First-principles data

GGA-PBEsol gives a (10-10)-oriented Ca2Ge3Pd6 surface (No. 189) (d_slab = 18.9 Å) a surface energy of 1.1 J/m2.